{"formula": "WMoNb₂Se₈", "sg": "No. 6", "xc": "HSE06+D3(BJ)", "remark": "doubtful: it includes the strain energy of another functional's geometry", "enthalpy of formation [eV/atom]": -0.80}
{"formula": "In₄SSeTe₄", "sg": "No. 8", "xc": "r2SCAN meta-GGA", "remark": "doubtful: it includes the strain energy of another functional's geometry", "enthalpy of formation [eV/atom]": -0.45}
{"formula": "CdZnS2", "sg": "Pmc21", "xc": "r²SCAN+D3(BJ)", "enthalpy of formation [eV/atom]": -0.93}
{"formula": "BaMnPtO6", "sg": "P312", "xc": "BLYP", "remark": "doubtful: it includes the strain energy of another functional's geometry", "enthalpy of formation [eV/atom]": -1.59}